DFT results

Within r²SCAN+rVV10, K$_{2}$TeSe$_{4}$ (C2/m, monoclinic) is found to have an enthalpy of formation of -0.74 eV atom⁻¹.
Within r²SCAN, Ca3Zn4Ge4 (Immm) is found to have an enthalpy of formation of -0.51 eV atom⁻¹.